formula, case, theory, result
[In(C₃H₂O₄)(OH)(H₂O)₃] species in an aqueous medium, "octahedral, singlet, ligand bound by 2 carboxyl O; ligand, in any protonation state: malonate", B3LYP-D4/C-PCM with 12 explicit outer waters, mean bond length from In to the ligand's carboxyl O 2.175 Å; mean bond length from In to hydroxide 2.109 Å; mean bond length from In to water 2.228 Å; number of hydrogen bonds donated to the outer waters 6; number of hydrogen bonds accepted from the outer waters 6
In(C₄H₄O₅)(H₂O)₃⁺ (aq), "octahedral, singlet, ligand bound by 1 alcohol OH and 2 carboxyl O, protonated at coordinated alcohol O; ligand, in any protonation state: L-malate", B3LYP-D4/C-PCM with 12 explicit outer waters, mean bond length from In to the ligand's carboxyl O 2.179 Å; mean bond length from In to the ligand's alcohol OH 2.234 Å; mean bond length from In to water 2.168 Å; number of hydrogen bonds donated to the outer waters 6; number of hydrogen bonds accepted from the outer waters 3